* tetragonal ZrO2: DFT (PBEsol) formation energy per atom -3.5 eV/atom [measured: ZrO2 (monoclinic, P21/c): formation enthalpy -263.1 kcal/mol (298 K)]
* hexagonal Pd3Ni3GeSi2 (P-6, hexagonal): DFT (PBEsol) formation energy per atom -0.6 eV/atom
* tetragonal YScInN3 (I4mm, tetragonal): DFT (PBE) formation energy per atom -1.1 eV/atom
* monoclinic BaGa2O4 (Cc, monoclinic): MACE-MPA-0 (machine-learned potential) formation energy per atom -2.4 eV/atom
* rhombohedral TiNbCo3Al3 (R-3m, rhombohedral): DFT (PBEsol) formation energy per atom -0.3 eV/atom
* tetragonal SnPbSe2 (P4/mmm, tetragonal): PET-OMat-S (machine-learned potential) formation energy per atom -0.5 eV/atom
* hexagonal Mo3InTe3 (P6_3/m, hexagonal): PET-OMAD-S (machine-learned potential) formation energy per atom -0.2 eV/atom
* trigonal Ge2SbGaTe5 (P3m1, trigonal): DFT (PBEsol) (remark: doubtful: it includes the strain energy of another functional's geometry) formation energy per atom -0.1 eV/atom
* rhombohedral Mn3Au3O8 (R32, rhombohedral): DFT (PBE) (remark: doubtful) formation energy per atom -0.7 eV/atom
* hexagonal La2AlAs3 (P-6m2, hexagonal): PET-MAD-S 1.6 (machine-learned potential) formation energy per atom -1.0 eV/atom
* orthorhombic CsPbBr3 (Pnma, orthorhombic): DFT-LDA (remark: doubtful: it includes the strain energy of another functional's geometry) formation energy per atom -1.5 eV/atom
* tetragonal Ni5Li4Ga (P4/m, tetragonal): r2SCAN meta-GGA formation energy per atom 0.0 eV/atom
* hexagonal HfZrN2 (P-6m2, hexagonal), P-6m2 ordered phase, 17% dissimilar pairs: PET-MAD-S 1.6 (machine-learned potential) formation energy per atom -1.9 eV/atom
* tetragonal CeB5C (P4mm, tetragonal): DFT (PBE) formation energy per atom -0.3 eV/atom
* rhombohedral AlNb2Mo3Co7 (R3m, rhombohedral): MACE-MPA-0 (machine-learned potential) formation energy per atom -0.1 eV/atom
* orthorhombic WTiO4 (Cmmm, orthorhombic): DFT (PBE) formation energy per atom -2.4 eV/atom
* monoclinic Ta3V4ReO20 (Pm, monoclinic): PBE+U formation energy per atom -2.7 eV/atom
* tetragonal Mo2AuGa (P4/mmm, tetragonal): DFT (PBEsol) formation energy per atom 0.1 eV/atom
* Sn3GeO8 (Cmmm): DFT (PBE) formation energy per atom -1.6 eV/atom
* cubic Sr2MgReS6 (Fm-3m, cubic): DFT (PBE) formation energy per atom -1.0 eV/atom
* CuBiNCl (R3m): DFT-LDA formation energy per atom 0.0 eV/atom
* trigonal Li2F (P-3m1, trigonal): DFT-LDA (remark: doubtful: it includes the strain energy of another functional's geometry) formation energy per atom -2.0 eV/atom
* rhombohedral NbSi6C7 (R3m, rhombohedral): r2SCAN+rVV10 formation energy per atom -0.2 eV/atom
* trigonal WVS3Te (P3m1, trigonal): SevenNet-l3i5 (machine-learned potential) (remark: doubtful: it includes the strain energy of another functional's geometry) formation energy per atom -0.6 eV/atom
* trigonal Ti4In2CO (P-3m1, trigonal): r2SCAN meta-GGA formation energy per atom -1.1 eV/atom
* orthorhombic Sr2WCrO6 (Fmmm, orthorhombic): PBE+U formation energy per atom -2.8 eV/atom
* hexagonal SnReS2Te2 (P-6m2, hexagonal): PBE+D3(BJ) formation energy per atom -0.1 eV/atom
* monoclinic Co2GeSi (P2_1/m, monoclinic): PET-OMat-S (machine-learned potential) formation energy per atom -0.4 eV/atom
* hexagonal In2AlGaS6 (P-6m2, hexagonal): DFT-LDA (remark: doubtful: it includes the strain energy of another functional's geometry) formation energy per atom -0.9 eV/atom
* cubic NbMnCoIn (F-43m, cubic): SevenNet-l3i5 (machine-learned potential) formation energy per atom -0.1 eV/atom
* monoclinic Ru2Pd2GeSi3 (Pm, monoclinic): DFT-LDA (remark: doubtful: it includes the strain energy of another functional's geometry) formation energy per atom -0.6 eV/atom
* tetragonal ZrHfCN (P4/mmm, tetragonal): SevenNet-l3i5 (machine-learned potential) formation energy per atom -1.4 eV/atom